Calculated properties

Task: estimate the MACE-MPA-0 (machine-learned potential) result for AlNbO₄ in P2/c.
Answer: V/N 10 Å3/atom

Task: estimate the PBEsol result for Fe₇Al in I4/mmm.
Answer: electronic DOS in a window of about ±0.2 eV centered on the Fermi energy 1.093 states/eV per atom, DOS spin polarization near EF 12.51 %, largest single-site spin moment (m_max) 2.226 μB, magnetocrystalline anisotropy per atom (positive favours an easy axis over an easy plane) -0.021 meV atom⁻¹, MAE per unit volume (positive for easy-axis anisotropy) -0.304 MJ/m³ and mL (most magnetic element) 0.049 μB

Task: estimate the r2SCAN result for orthorhombic Cu2GeSe3 in Imm2 (+2.25% uniaxial strain along [010]).
Answer: longest Ge bond length in the first coordination shell 2.507 Å and average Poisson strain -0.653 %

Q: What does r2SCAN give for SrCoPdO6 in P-31c?
A: The net magnetic moment μ is 0.3 μB per atom.

Q: What does MACE-MPA-0 (machine-learned potential) give for Mn₄RuGe in Cmmm?
A: The bulk elastic modulus is 150 GPa.

Q: What does r²SCAN+D3(BJ) give for C6N6O3 in P21 (at 2 GPa)?
A: The electron band mass is 2.20 m_0.

Q: What does HSE06 give for MnAlB in C2/m (under biaxial strain of +2.4% in the (001) plane)?
A: The V/N is 10 Å3/atom.

Q: What does HSE06 give for AgInS₂O₈ in C2/m?
A: The calculated energy gap is 4.3 eV.

Q: What does PBEsol give for Ni₄Mn₃Fe in I4/mmm?
A: The electronic DOS in a window of about ±0.2 eV centered on the Fermi energy is 0.996 states/eV per atom, the DOS spin polarization near EF is -31.20 % and the largest single-site spin moment (m_max) is 3.299 μB.

Task: estimate the HSE06 result for InGa2AlAs4 in I-4.
Answer: Debye temperature derived from elastic moduli 330.7 K

Task: estimate the PBEsol result for ThCr2Si2-type SmCo₂P₂ (uniaxial [001] strain of -0.8%).
Answer: calculated energy gap 0.0 eV

Task: estimate the r2SCAN result for Tl₂SeCl₄Br₂ in I4/mmm (+3% equibiaxial strain in (001), other strain components zero).
Answer: orientationally averaged effective hole mass (harmonic average) 2.115 m_0, E_strained − E_unstrained 5.158 meV atom⁻¹ and average in-plane stress (σxx + σyy)/2 (tensile > 0) 1.022 GPa